Crystal, Space group, System, Method, Remark, Surface energy [J/m2]
zirconium fluoride, "P21/c, No. 14", "(001)-oriented surface, 11.5 Å thick film", DFT-HSE06, -, 0.5
Ag4Pd5Zn, "P4/mmm, No. 123", "(110)-oriented surface, 8.0 Å thick film", DFT-HSE06, doubtful: it includes the strain energy of another functional's geometry, 1.1
IrCo2NiGa4, R-3m, "(10-10) surface, 5.9 Å film", MACE-MPA-0 (machine-learned potential), -, 1.5
IrPt3Ni3, R-3, "(10-11) surface, 11.0 Å film", HISS, doubtful: it includes the strain energy of another functional's geometry, 2.2
rubidium tin trichloride, "P21/m, No. 11", "(100)-oriented surface, 10.9 Å thick film", DFT (LDA), doubtful: it includes the strain energy of another functional's geometry, 0.2
Cl3Li6N, "P-3m1, No. 164", "(11-20)-oriented surface, 7.2 Å thick film", r2SCAN+D3(BJ), doubtful: it includes the strain energy of another functional's geometry, 0.7
Al5Ru6Ti, "Cmmm, No. 65", "(010)-oriented surface, 19.0 Å thick film", DFT-HSE06, doubtful: it includes the strain energy of another functional's geometry, 2.4
Ag2Pt, "P-3m1, No. 164", "(10-11)-oriented surface, 11.4 Å thick film", HISS, doubtful: it includes the strain energy of another functional's geometry, 1.3
AgAl3Ta2, "P63/mmc, No. 194", "(10-10)-oriented surface, 4.5 Å thick film", SOGGA, doubtful: it includes the strain energy of another functional's geometry, 2.4
AlCuNi2, "I4/mmm, No. 139", "(100)-oriented surface, 9.3 Å thick film", r2SCAN+rVV10, -, 2.5
MgN2V, "R-3m, No. 166", "(11-20)-oriented surface, 7.2 Å thick film", DFT-HSE06, doubtful: it includes the strain energy of another functional's geometry, 2.2
Ag2Au2La, "I4/mmm, No. 139", "(100)-oriented surface, 6.0 Å thick film", DFT-PBEsol, -, 1.2